Relaxed structures from a DFT study of Zn(C2H5)2 adsorbed on Rh(111) precovered with 1.3 hfac per nm²

They can include metastable forms and reference structures, such as a clean host or a free molecule. Learned potentials proposed many of the starting structures, and made any amorphous part.

A slab (C14F12H12O4Rh100Zn), relaxed in rev-vdW-DF2 with the first 50 atoms held:
143
Lattice="13.4753 0 0 -6.7377 11.67 0 0 0 30" pbc="T T F"
Rh 0 1.556 6
Rh 2.695 1.556 6
Rh 5.39 1.556 6
Rh 8.085 1.556 6
Rh 10.78 1.556 6
Rh -1.347 3.89 6
Rh 1.348 3.89 6
Rh 4.043 3.89 6
Rh 6.738 3.89 6
Rh 9.433 3.89 6
Rh -2.695 6.224 6
Rh 0 6.224 6
Rh 2.695 6.224 6
Rh 5.39 6.224 6
Rh 8.085 6.224 6
Rh -4.043 8.558 6
Rh -1.347 8.558 6
Rh 1.348 8.558 6
Rh 4.043 8.558 6
Rh 6.738 8.558 6
Rh -5.39 10.892 6
Rh -2.695 10.892 6
Rh 0 10.892 6
Rh 2.695 10.892 6
Rh 5.39 10.892 6
Rh 1.348 0.778 8.2
Rh 4.043 0.778 8.2
Rh 6.738 0.778 8.2
Rh 9.433 0.778 8.2
Rh 12.128 0.778 8.2
Rh 0 3.112 8.2
Rh 2.695 3.112 8.2
Rh 5.39 3.112 8.2
Rh 8.085 3.112 8.2
Rh 10.78 3.112 8.2
Rh -1.347 5.446 8.2
Rh 1.348 5.446 8.2
Rh 4.043 5.446 8.2
Rh 6.738 5.446 8.2
Rh 9.433 5.446 8.2
Rh -2.695 7.78 8.2
Rh 0 7.78 8.2
Rh 2.695 7.78 8.2
Rh 5.39 7.78 8.2
Rh 8.085 7.78 8.2
Rh -4.043 10.114 8.2
Rh -1.347 10.114 8.2
Rh 1.348 10.114 8.2
Rh 4.043 10.114 8.2
Rh 6.738 10.114 8.2
Rh 1.348 2.331 10.346
Rh 2.696 4.673 10.347
Rh -2.703 9.331 10.348
Rh 5.386 0.001 10.353
Rh 8.093 0 10.354
Rh -1.334 2.317 10.389
Rh 4.013 2.322 10.395
Rh 6.736 2.338 10.354
Rh 9.441 2.343 10.385
Rh -0.007 4.669 10.352
Rh 5.395 4.673 10.352
Rh 8.087 4.675 10.371
Rh 10.761 4.656 10.369
Rh -1.353 6.996 10.352
Rh 1.344 7.008 10.354
Rh 4.056 7.01 10.357
Rh 6.763 7 10.425
Rh 9.43 6.995 10.364
Rh -0.032 9.323 10.395
Rh 2.695 9.338 10.356
Rh 5.402 9.338 10.378
Rh 8.079 9.31 10.401
Rh -4.049 11.662 10.355
Rh 4.067 11.654 10.393
Rh 6.739 11.658 10.363
Rh 8.073 1.541 12.522
Rh 0.002 1.644 12.55
Rh 5.385 1.565 12.522
Rh 10.785 1.553 12.524
Rh -1.339 3.91 12.516
Rh 4.038 3.912 12.521
Rh 6.706 3.876 12.516
Rh 1.358 3.95 12.509
Rh 0.026 6.234 12.516
Rh 2.702 6.239 12.521
Rh 5.37 6.216 12.527
Rh -4.024 8.628 12.536
Rh 1.333 8.567 12.522
Rh 4.005 8.554 12.518
Rh -2.662 10.942 12.51
Rh 0.011 10.913 12.527
Rh 2.682 10.899 12.528
Rh 2.672 1.587 12.599
Rh 9.438 3.877 12.582
Rh -2.65 6.207 12.55
Rh -1.366 8.572 12.604
Rh 6.741 8.564 12.576
Rh -5.36 10.9 12.554
Rh 8.103 6.211 12.746
Rh 5.398 10.909 12.765
O 1.242 1.311 14.247
O -2.792 8.283 14.248
C -2.999 6.92 14.468
C -5.693 11.614 14.475
O 9.144 4.173 14.569
O 6.448 8.869 14.567
C 9.019 6.621 14.664
C 6.326 11.314 14.678
C 8.47 5.296 14.757
C 5.772 9.991 14.758
H 8.441 7.426 15.136
H 12.5 0.442 15.178
F 6.533 3.997 15.307
F 3.835 8.698 15.327
F -3.457 11.461 15.348
F -0.786 6.881 15.398
C -2.057 6.441 15.588
C -4.758 11.17 15.613
F -2.009 5.1 15.708
C 7.253 5.095 15.672
F 6.413 6.149 15.693
C 4.559 9.793 15.679
F 3.719 10.855 15.696
F -4.838 9.854 15.882
F 1.655 0.165 16.755
F -2.473 6.941 16.783
F 7.678 4.881 16.941
F 4.986 9.594 16.949
H 9.822 1.86 18.221
H 10.374 0.194 18.432
C 10.022 1.084 18.98
H -0.529 10.002 19.229
H 12.03 1.808 19.474
Zn 8.293 0.61 19.762
H 5.806 0.758 19.96
C 11.081 1.56 19.98
C -0.552 10.304 20.287
C 6.541 0.114 20.471
H 10.762 2.463 20.52
H 11.311 0.792 20.733
H -1.565 10.083 20.661
H 0.142 9.644 20.829
H 6.514 0.396 21.536
